Simulation summary

| Formula | Space group | System | Functional | Result | measured |
|---|---|---|---|---|---|
| Bi1 O6 Sr2 Ta1 | P4/mmm, No. 123 | pressure: 3 GPa | DFT (PBE) | lattice parameter a 4.242 angstrom; c-axis lattice parameter 8.485 angstrom; ρ 7.190 g/cm3; average nearest-neighbor distance 2.235 angstrom; minimum first-shell coordination distance d_min of Bi 2.121 angstrom; longest Bi–X distance (X = first-shell neighbor) 2.317 angstrom | - |
| Cd2 S3 Se2 Zn3 | R3m, No. 160 | - | DFT (PBE) | calculated smallest valence-to-conduction band gap at the same k-point 0.682 eV | - |
| Al1 Co1 Cu1 | P3m1, No. 156 | - | DFT (PBE) | average volume per atom 12.5 Å³ per atom | - |
| Nb1 O4 Zr1 | R3̄m, No. 166 | -1.5% strain applied along the [112̄0] axis | DFT (PBEsol) | c-axis lattice parameter 17.40 angstrom; ρ 6.576 g/cm3; average nearest-neighbor distance 2.146 angstrom; minimum first-shell coordination distance d_min of Nb 2.139 angstrom; longest Nb–X distance (X = first-shell neighbor) 2.159 angstrom; mean strain normal to the load axis 0.636 % | - |
| Nb1 O5 V1 | Cm, No. 8 | pressure: 16 GPa | DFT (PBE) | CBM effective mass 1.16 mₑ | - |
| Gd3 Rh9 Si2 Sn3 | P6̄2m, No. 189 | - | PBE+U | lattice parameter a 9.853 angstrom; c-axis lattice parameter 3.529 angstrom | - |
| Si8C7Ge | Pm | +2.4% uniaxial strain along [001] | DFT (PBE) | average volume per atom 11.8 Å³ per atom | - |
| antiperovskite Ca₃PbO | - | pressure: 1 GPa | PBE0 | calculated smallest valence-to-conduction band gap at the same k-point 1.107 eV | - |
| Hf1 Sn3 Te8 | P2/m, No. 10 | - | PBE+D3(BJ) | density of states within about 0.4 eV of the Fermi energy 0.536 states/eV per atom | - |
| vacancy-ordered double perovskite Rb2WCl6 | Fm-3m | -1% biaxial strain in the (111) plane | DFT (PBEsol) | lattice parameter a 9.771 angstrom; ρ 4.041 g/cm3; average nearest-neighbor distance 2.599 angstrom; minimum first-shell coordination distance d_min of Cl 2.359 angstrom; longest Cl–X distance (X = first-shell neighbor) 2.359 angstrom; εzz (z normal to the (111) plane) 0.629 % | unstrained Rb2WCl6 (K2PtCl6 type, Fm-3m): a = 10 Å (X-ray powder diffraction) |
| As1 Mo1 | I4₁md, No. 109 | - | PW91 | calculated band gap 0.00 eV | - |
| CoNi3Si2 | Pmc21 | +3% shear strain between [100] and [010] | DFT (PBEsol) | calculated band gap 0.00 eV | - |
| cubic perovskite YAlO₃ | - | pressure: 5 GPa | GW (G₀W₀@PBE) | calculated band gap 4.62 eV | - |
| zincblende BP | F4̄3m, No. 216 | - | GW (G₀W₀@PBE) | calculated band gap 1.94 eV | band gap 2.0 eV (298 K) |
| C4 Ge3 Ti1 | P3m1, No. 156 | - | DFT-LDA | average volume per atom 11.9 Å³ per atom | - |
| zincblende Si₀.₅Ge₀.₅ | - | (110) plane strained biaxially by +2.4% | PBE+rVV10L | average volume per atom 22.8 Å³ per atom | - |